{"formula": "BaSr3Ir2O8", "sg": "Amm2", "xc": "LDA", "remark": "doubtful: it includes the strain energy of another functional's geometry", "alloy formation enthalpy from the I4/mmm parent compounds Ba2IrO4 and Sr2IrO4 [meV/atom]": 6.591}